DFT results

At the r²SCAN level, an Y atom occupying an Al lattice site adjacent to H at an interstitial site in wurtzite aluminum nitride (charge -1) shows a net atomic charge from Bader analysis for one N atom 3.4 Å from the center of the defect of -2.40 e, a net atomic charge from Bader analysis for one Al atom 3.5 Å from the center of the defect of 2.40 e and a net atomic charge from Bader analysis for one N atom 4.1 Å from the center of the defect of -2.39 e.
At the r²SCAN on r²SCAN+rVV10 geometries level, a surface N atom (bonded to 2 Si, and to C of the adsorbate; 0.3 Å below the adsorbate-free surface's top heavy atom; one of 2 alike) beside reacted hexafluoroacetylacetone (enol) (split into C5HF6O2 (on N and Si) and H (on N)) on beta-Si<sub>3</sub>N<sub>4</sub> (0001) (clean surface) (coverage 0.67 per nm²) (remark: the surface is metastable, as it has a lower form; other products may be lower) shows a Bader effective charge of nitrogen in the ground state of -1.88 e and a QTAIM charge of N in the presence of the core hole, including the hole's charge of -1.51 e.
According to r²SCAN on r²SCAN+rVV10 geometries, an N atom (in F2N; bonded to 2 F, and to Pd of the surface) of reacted NF3 (split into F2N (on Pd) and F (on Pd)) on clean Pd(111) (coverage 0.95 per nm²) (remark: other products may be lower) has a Bader effective charge of nitrogen in the ground state of 0.38 e, a QTAIM charge of N in the presence of the core hole, including the hole's charge of 0.13 e and an increase in the adsorbate's Bader electron population with the core hole (an overestimate of the charge transfer) of 0.88.
According to r²SCAN on r²SCAN+rVV10 geometries, an N atom (bonded to 2 H and C, and to Al of the surface; donating 2 H bonds to O) of intact adsorbed aniline on hydroxyl-terminated alpha-Al<sub>2</sub>O<sub>3</sub>(1-102) with 4.1 terminal and 4.1 bridging OH groups per square nanometer (coverage 0.82 per nm²) has a Bader effective charge of nitrogen in the ground state of -1.48 e, a QTAIM charge of N in the presence of the core hole, including the hole's charge of -1.39 e and an increase in the adsorbate's Bader electron population with the core hole (an overestimate of the charge transfer) of 0.17.
At the r²SCAN on r²SCAN+rVV10 geometries level, an N atom (bonded to 2 C and Hf; accepting an H bond from O; one of 3 alike) of intact adsorbed Hf(NMe2)4 on (111) facet of MgO, hydroxylated to 13.1 bridging OH per nm² (coverage 1.09 per nm²) shows a Bader effective charge of nitrogen in the ground state of -1.28 e, a QTAIM charge of N in the presence of the core hole, including the hole's charge of -1.20 e, an increase in the adsorbate's Bader electron population with the core hole (an overestimate of the charge transfer) of 0.12 and a range of initial-state N 1s core-level shifts among like atoms (max − min) of 0.18 eV.
At the r²SCAN on r²SCAN+rVV10 geometries level, an N atom (bonded to H and 2 C, and to Ti of the surface) of intact adsorbed HNEtMe on bare TiN(100) (coverage 0.86 per nm²) shows a Bader effective charge of nitrogen in the ground state of -1.18 e.
According to r²SCAN on r²SCAN+rVV10 geometries, an N atom (bonded to 2 C, and to Ti of the surface; one of 2 alike) of intact adsorbed Sn(NMe2)4 on bare C54-TiSi2(001) (coverage 0.64 per nm²) (remark: the thin slab distorts; the surface is metastable, as it has a lower form; partly dissociated, with a bond stretched by over 18%; at best metastable, as a reacted form is lower) has a Bader effective charge of nitrogen in the ground state of -1.29 e, a QTAIM charge of N in the presence of the core hole, including the hole's charge of -1.22 e and an increase in the adsorbate's Bader electron population with the core hole (an overestimate of the charge transfer) of 0.62.
According to r²SCAN on r²SCAN+rVV10 geometries, an N atom (bonded to 2 C and Hf; N-C 1.45 to 1.46 Å, N-Hf 2.09 Å) of intact adsorbed HfCp(NMe2)3 on amorphous SiO2 with 4.1 F per nm² (coverage 0.69 per nm²) (remark: one small patch, and a learned potential made the glass; the surface is metastable, as it has a lower form) has a Bader effective charge of nitrogen in the ground state of -1.27 e, a QTAIM charge of N in the presence of the core hole, including the hole's charge of -1.20 e and an increase in the adsorbate's Bader electron population with the core hole (an overestimate of the charge transfer) of 0.09.
At the r²SCAN level, an In atom occupying a Ga lattice site adjacent to a N monovacancy in α-gallium(III) nitride (charge +3) shows a N Bader charge averaged over 3 atoms located 2.5 Å from the center of the defect of -1.55 e, a Ga Bader charge averaged over 2 atoms located 2.9 Å from the center of the defect of 1.47 e, a net atomic charge from Bader analysis for one Ga atom 3.0 Å from the center of the defect of 1.50 e, a net atomic charge from Bader analysis for one N atom 3.0 Å from the center of the defect of -1.59 e, a N Bader charge averaged over 4 atoms located 3.4 Å from the center of the defect of -1.58 e and a Ga Bader charge averaged over 2 atoms located 3.8 Å from the center of the defect of 1.62 e.
At the r²SCAN on r²SCAN+rVV10 geometries level, an N atom (in C6H18N3Sn; bonded to 2 C and Sn, and to Ge of the surface; one of 2 alike) of reacted Sn(NMe2)4 (split into C6H18N3Sn (on Ge) and C2H6N (on Ge)) on bare Ge(100), with buckled dimers (p(2×2)) (coverage 0.78 per nm²) (remark: other products may be lower) shows a Bader effective charge of nitrogen in the ground state of -1.26 e, a QTAIM charge of N in the presence of the core hole, including the hole's charge of -1.21 e, an increase in the adsorbate's Bader electron population with the core hole (an overestimate of the charge transfer) of 0.32 and a range of initial-state N 1s core-level shifts among like atoms (max − min) of 0.16 eV.
According to r²SCAN on r²SCAN+rVV10 geometries, an N atom (in C4H12HfN2; bonded to 2 C and Hf, and to Hf of the surface) of the adsorbed product of the step O-H* + O-Hf(NMe2)3* → (O)2Hf(NMe2)2* + HNMe2 (earlier: Hf(NMe2)4 binds at O-H and loses NMe2 as HNMe2) on hydroxylated m-HfO<sub>2</sub>(001) slab with 7.6 bridge-bonded OH per nm² of surface (coverage 0.95 per nm²) (remark: the product may have lower forms) has a Bader effective charge of nitrogen in the ground state of -1.31 e, a QTAIM charge of N in the presence of the core hole, including the hole's charge of -1.22 e and an increase in the adsorbate's Bader electron population with the core hole (an overestimate of the charge transfer) of 0.24.
According to r²SCAN on r²SCAN+rVV10 geometries, an N atom (in C9H24HfN3; bonded to 2 C and Hf; one of 3 alike) of the adsorbed product of the step O-H* + Hf(NEtMe)4 → O-Hf(NEtMe)3* + HNEtMe on hydroxylated ZnO(10-10) surface of wurtzite with 3.0 terminal OH, 3.0 bridging OH and 3.0 H<sub>2</sub>O molecules per nm² (coverage 0.75 per nm²) (remark: the product may have lower forms) has a Bader effective charge of nitrogen in the ground state of -1.28 e, a QTAIM charge of N in the presence of the core hole, including the hole's charge of -1.19 e, an increase in the adsorbate's Bader electron population with the core hole (an overestimate of the charge transfer) of 0.12 and a range of initial-state N 1s core-level shifts among like atoms (max − min) of 0.43 eV.
According to r²SCAN on r²SCAN+rVV10 geometries, an N atom (bonded to 3 Si of the surface) of reacted NF3 (split into N (on Si) and 3 × F (on Si)) on F-covered Si(100)-p(2×1) with all dimers doubly occupied (one F per dimer Si) (coverage 0.85 per nm²) (remark: other products may be lower) has a Bader effective charge of nitrogen in the ground state of -2.25 e, a QTAIM charge of N in the presence of the core hole, including the hole's charge of -1.72 e and an increase in the adsorbate's Bader electron population with the core hole (an overestimate of the charge transfer) of 0.41.
According to r²SCAN on r²SCAN+rVV10 geometries, an N atom (bonded to 2 C and Zr; one of 2 alike) of intact adsorbed Zr(NEtMe)4 on clean m-ZrO<sub>2</sub>(-111) (coverage 0.75 per nm²) has a Bader effective charge of nitrogen in the ground state of -1.27 e, a QTAIM charge of N in the presence of the core hole, including the hole's charge of -1.21 e, an increase in the adsorbate's Bader electron population with the core hole (an overestimate of the charge transfer) of 0.18 and a range of initial-state N 1s core-level shifts among like atoms (max − min) of 0.31 eV.
According to r²SCAN, Si on B's site next to a vacancy of B in BN (F-43m) (charge -2, atom: N with 3 B at 1.46 Å, 1.7 Å from the defect) has a ground-state partial charge on nitrogen from Bader analysis of -2.20 e and a defect-induced change in the Bader charge on nitrogen of -0.01 e.
According to r²SCAN on r²SCAN+rVV10 geometries, an N atom (in C6H14N; bonded to 2 C, and to Ti of the surface) of the adsorbed product of the step SiH3* → SiH2* + H* (earlier: SiH3(NiPr2) dissociates at its bond to NiPr2) on bare anatase TiO2(101) (coverage 0.86 per nm²) (remark: the product may have lower forms) has a Bader effective charge of nitrogen in the ground state of -1.17 e, a QTAIM charge of N in the presence of the core hole, including the hole's charge of -1.16 e and an increase in the adsorbate's Bader electron population with the core hole (an overestimate of the charge transfer) of 0.47.
According to r²SCAN on r²SCAN+rVV10 geometries, an N atom (in FN; bonded to F, and to Si and Ge of the surface) of reacted NF3 (split into FN (on Ge and Si), F (on Si) and F (on Ge)) on Si0.5Ge0.5(100)-(2×1), with one Cl on each dimer atom (coverage 0.82 per nm²) (remark: one random arrangement of the alloy; other products may be lower) has a Bader effective charge of nitrogen in the ground state of -1.01 e.
According to r²SCAN, an added N atom (bonded to 3 Ti at 2.07 to 2.26 Å and 2 Hf at 2.09 to 2.26 Å; 1.5 Å outside the electrode's outer plane that the polarization points towards) at interstitial N (1.5 Å outside the electrode's outer plane that the polarization points towards) in a stack of orthorhombic Hf<sub>0.5</sub>Zr<sub>0.5</sub>O<sub>2</sub> capacitor with TiN(111) electrodes and an excess of 5.6 oxygen atoms per nm² (remark: one small model of the interface; the oxide has a head-to-head domain wall; includes a wider rearrangement of the stack) has a Bader atomic charge Q<sub>B</sub>(N) in the electronic ground state of -1.83 e.
According to r²SCAN, N on Se's site next to Nb on W's site in 2H-WSe2 (P63/mmc) (2H polytype, at the measured lattice, charge 0, atom: N with 2 W at 1.99 Å and 1 Nb at 2.02 Å, part of the defect) has a ground-state partial charge on nitrogen from Bader analysis of -1.24 e.
At the r²SCAN level, N at an interstitial site in intermetallic Ni<sub>2</sub>Al<sub>3</sub> (P-3m1, trigonal) (most stable site, N next to 4 Al, host Ni displaced off the lattice sites) shows a QTAIM atomic charge q(N) of -2.38 e and a volume of the N atom's Bader basin of 17.0 Å³.
At the r²SCAN on r²SCAN+rVV10 geometries level, an N atom (bonded to 2 C and Hf) of intact adsorbed Hf(NEt2)4 on clean Ru(0001) (coverage 0.63 per nm²) (remark: the hole is probably overscreened in this small cell; a charge-transfer final state, so the main line may lie higher) shows a QTAIM charge of N in the presence of the core hole, including the hole's charge of -1.19 e and an increase in the adsorbate's Bader electron population with the core hole (an overestimate of the charge transfer) of 0.67.
According to r²SCAN, an extra N atom in amorphous W2C (in one cell, at the most stable site, with nearby atoms W 2.05, W 2.05, W 2.06, W 2.09, W 2.13 Å away) (remark: a learned potential made the glass) has an atoms-in-molecules (AIM) net charge on the N atom of -1.55 e, an approximate V̄_N per atom of 6.7 Å³ and a largest displacement of any host atom (here W) of 0.31 Å.
At the r²SCAN level, N trapped at a vacancy of Ru in RuO2 (P42/mnm) (N next to 1 O, one O atom moved from its own site to a site of Ru) (remark: run without spin, though r2SCAN would give the crystal moments) shows a QTAIM atomic charge q(N) of 0.08 e and a volume of the N atom's Bader basin of 8.4 Å³.
According to r²SCAN on r²SCAN+rVV10 geometries, an N atom (bonded to H, C and Si) of intact adsorbed SiH2(NHtBu)2 on bare Cu(111) (coverage 0.67 per nm²) has a Bader effective charge of nitrogen in the ground state of -1.58 e, a QTAIM charge of N in the presence of the core hole, including the hole's charge of -1.39 e and an increase in the adsorbate's Bader electron population with the core hole (an overestimate of the charge transfer) of 0.56.
At the r²SCAN level, a Mg atom occupying a Ga lattice site adjacent to a N atom occupying an O lattice site in monoclinic gallia (charge 0, on the O site with 3 Ga at 1.84 to 1.94 Å and the Ga site with 6 O at 1.94 to 2.07 Å, atom: N with 1 O at 1.57 Å, 2 Ga at 1.93 Å and 1 Mg at 2.12 Å, part of the defect) shows a ground-state partial charge on nitrogen from Bader analysis of -0.93 e.
According to r²SCAN on r²SCAN+rVV10 geometries, a surface N atom (bonded to H and 3 Ta, and to Ta of the adsorbate; 0.1 Å above the adsorbate-free surface's top heavy atom; one of 2 alike) beside the adsorbed product of the step N-TaCl4* + H → N-TaCl3* + HCl (earlier: TaCl5 binds at N-H and loses Cl as HCl) on θ-TaN(0001), with a full layer of NH in the places of the next N (coverage 1.12 per nm²) (remark: an idealized termination; the program warned about the relaxation's electronic state; the product may have lower forms) has a Bader effective charge of nitrogen in the ground state of -1.56 e and a QTAIM charge of N in the presence of the core hole, including the hole's charge of -1.38 e.